* GeCO4 in No. 82: DFT (PBEsol) ΔE_f -1.36 eV atom⁻¹